First-principles data

With TASK, we obtain for Hf replacing Si near the interface of (100)-oriented orthorhombic Hf0.5Zr0.5O2 on amorphous SiO2 (1.0 Å into the amorphous SiO2 from interface 2, at a site bonded to 5 O) (remark: one site in one model; a metastable level in HSE06; involves a charge at which the stack's own anions bond to each other; the same calculation in HSE06 missed its lab check) a (+2/+1) charge transition level above the VBM of orthorhombic Hf0.5Zr0.5O2 of 1.23 eV.